DFT (PBEsol) predicts that MnFe3 (P4/mmm, #123) has a N(E) within ~0.2 eV of E_F of 1.039 states/eV per atom, a mean magnitude of the group velocity on the Fermi surface of 2.519 10⁵ m/s, an electron spin polarization in an energy window around E_F of 40.06 % and a largest on-site spin moment of 2.260 μB.
rSCAN gives Ba2TaSnO6 (P4/mmm, #123) (remark: doubtful) a N(E) within ~0.2 eV of E_F of 0.100 states/eV per atom.
r2SCAN+rVV10 predicts that VTiSi2 (Cmmm) (on the lattice of HfTiSi2) has a N(E) within ~0.2 eV of E_F of 0.743 states/eV per atom.
DFT (PBE) gives Li2Ga (P63/mmc, #194) (in the unit cell of Ti2Ga) a N(E) within ~0.2 eV of E_F of 0.346 states/eV per atom, a direction-averaged Drude plasma frequency of 6.497 eV, a bare in-plane plasma frequency ω_p,ab of 6.301 eV, a Drude plasma energy ħω_p along the c axis of 6.873 eV, a (ρλ)_avg over directions of 10.22 10⁻¹⁶ Ω m² and a ρ_0λ within the basal plane of 10.70 10⁻¹⁶ Ω m².